DFT results

- [Si(C3H3O4)(OH)3]⁰(aq), tetrahedral, singlet, ligand bound by 1 carboxyl O, protonated at carboxyl O; ligand, in any protonation state: malonate: B3LYP-D4/C-PCM with no outer waters oxygen–hydrogen bond length for the most positive hydrogen 0.977 Å, vibrational zero-point energy 286.9 kJ mol⁻¹, coordination number of silicon 4
- aqueous C10H16N2O8, singlet, protonated at amine N ×2 and carboxyl O ×2; ligand, in any protonation state: ethylenediaminetetraacetate: B3LYP-D4/C-PCM with no outer waters oxygen–hydrogen bond length for the most positive hydrogen 0.977 Å, vibrational zero-point energy 751.2 kJ mol⁻¹
- aqueous [Zn(C2O4)2(H2O)]²⁻, trigonal bipyramidal, singlet, ligand bound by 4 carboxyl O; ligand, in any protonation state: oxalate: B3LYP-D4/C-PCM with no outer waters oxygen–hydrogen bond length for the most positive hydrogen 0.972 Å, vibrational zero-point energy 199.3 kJ mol⁻¹, coordination number of zinc 5
- [Y(C2H5O7P2)(OH)(H2O)6]⁻ in aqueous solution, dodecahedral, singlet, ligand bound by 1 phosphoryl O, protonated at alcohol O and phosphoryl O; ligand, in any protonation state: 1-hydroxyethane-1,1-diphosphonate: B3LYP-D4/C-PCM with no outer waters oxygen–hydrogen bond length for the most positive hydrogen 0.971 Å, vibrational zero-point energy 667.1 kJ mol⁻¹, coordination number of yttrium 8
- [AlCl2(H2O)4]+ (solvent: water), six-coordinate octahedral, total spin 0: B3LYP-D4/C-PCM with no outer waters (remark: a structure keeps a stray imaginary mode) oxygen–hydrogen bond length for the most positive hydrogen 0.973 Å, vibrational zero-point energy 270.8 kJ mol⁻¹, coordination number of aluminum 6
- [Fe(C2H3N3)(H2O)5]3+ cation in aqueous media, octahedral, sextet, ligand bound by 1 ring N, protonated at ring N; ligand, in any protonation state: 1,2,4-triazole: B3LYP-D4/C-PCM with no outer waters oxygen–hydrogen bond length for the most positive hydrogen 0.973 Å, vibrational zero-point energy 488.9 kJ mol⁻¹, coordination number of iron 6
- aqueous [Ga(C6H4O2)(H2O)4]⁺, octahedral, singlet, ligand bound by 2 phenolic O; ligand, in any protonation state: catecholate: B3LYP-D4/C-PCM with no outer waters oxygen–hydrogen bond length for the most positive hydrogen 0.973 Å, vibrational zero-point energy 492.6 kJ mol⁻¹, coordination number of gallium 6
- [Zn(C2H6O2)(H2O)4]²⁺ in aqueous solution, octahedral, singlet, ligand bound by 2 alcohol OH, protonated at coordinated alcohol O ×2; ligand, in any protonation state: ethylene glycol: B3LYP-D4/C-PCM with no outer waters oxygen–hydrogen bond length for the most positive hydrogen 0.972 Å, vibrational zero-point energy 485.4 kJ mol⁻¹, coordination number of zinc 6
- aqueous [SnCl2(OH)4]²⁻, octahedral, singlet: B3LYP-D4/C-PCM with no outer waters oxygen–hydrogen bond length for the most positive hydrogen 0.969 Å, vibrational zero-point energy 138.2 kJ mol⁻¹, coordination number of tin 6
- [Cu(C2H3O2)(H2O)5]+ (solvent: water), octahedral, doublet, ligand bound by 1 carboxyl O; ligand, in any protonation state: acetate: B3LYP-D4/C-PCM with no outer waters oxygen–hydrogen bond length for the most positive hydrogen 0.972 Å, vibrational zero-point energy 450.9 kJ mol⁻¹, coordination number of copper 6
- tetracation [Ru(NH3)(H2O)5]⁴⁺ in an aqueous medium, triplet state, octahedral geometry: B3LYP-D4/C-PCM with no outer waters oxygen–hydrogen bond length for the most positive hydrogen 0.978 Å, vibrational zero-point energy 444.1 kJ mol⁻¹, coordination number of ruthenium 6
- [NbO(OH)(H2O)4]²⁺ in aqueous solution, dist. oct., spin mult. 1: B3LYP-D4/C-PCM with no outer waters oxygen–hydrogen bond length for the most positive hydrogen 0.974 Å, vibrational zero-point energy 300.2 kJ mol⁻¹, coordination number of niobium 6
- aqueous [B(C2O4)(OH)2]⁻, tetrahedral, singlet, ligand bound by 2 carboxyl O; ligand, in any protonation state: oxalate: B3LYP-D4/C-PCM with no outer waters oxygen–hydrogen bond length for the most positive hydrogen 0.967 Å, vibrational zero-point energy 157.6 kJ mol⁻¹, coordination number of boron 4
- [Co(C2H2N3)(H2O)5]+ (solvent: water), octahedral, quartet, ligand bound by 1 ring N; ligand, in any protonation state: 1,2,3-triazole: B3LYP-D4/C-PCM with no outer waters oxygen–hydrogen bond length for the most positive hydrogen 0.971 Å, vibrational zero-point energy 451.0 kJ mol⁻¹, coordination number of cobalt 6
- [VO(H3SiO4)(OH)2]⁰(aq), tetrahedral, singlet, ligand bound by 1 O, protonated at O ×3; ligand, in any protonation state: silicate: B3LYP-D4/C-PCM with no outer waters oxygen–hydrogen bond length for the most positive hydrogen 0.974 Å, vibrational zero-point energy 201.6 kJ mol⁻¹, coordination number of vanadium 4
- [MoO2(C2H4NO2)(OH)(H2O)]⁰(aq), distorted octahedral, singlet, ligand bound by 1 O on N and 1 carbonyl O, protonated at amide N; ligand, in any protonation state: acetohydroxamate: B3LYP-D4/C-PCM with no outer waters oxygen–hydrogen bond length for the most positive hydrogen 0.971 Å, vibrational zero-point energy 293.9 kJ mol⁻¹, coordination number of molybdenum 6
- [PO2(OH)2]⁻ in aqueous solution, tetrahedral, S = 0: B3LYP-D4/C-PCM with no outer waters oxygen–hydrogen bond length for the most positive hydrogen 0.972 Å, vibrational zero-point energy 96.7 kJ mol⁻¹, coordination number of phosphorus 4
- aqueous C6H10NO6⁺, singlet, protonated at amine N and carboxyl O ×3; ligand, in any protonation state: nitrilotriacetate: B3LYP-D4/C-PCM with no outer waters oxygen–hydrogen bond length for the most positive hydrogen 0.978 Å, vibrational zero-point energy 471.2 kJ mol⁻¹
- [Cu(C6H5O2)(OH)]⁻ in aqueous solution, linear, singlet, ligand bound by 1 phenolic O, protonated at phenolic O; ligand, in any protonation state: catecholate: B3LYP-D4/C-PCM with no outer waters oxygen–hydrogen bond length for the most positive hydrogen 0.977 Å, vibrational zero-point energy 287.6 kJ mol⁻¹, coordination number of copper 2